First-principles data

Task: estimate the r²SCAN result for the BaPdNiZn(11-20) surface in #160 (6.5 Å thick film).
Answer: surface energy 0.94 J/m²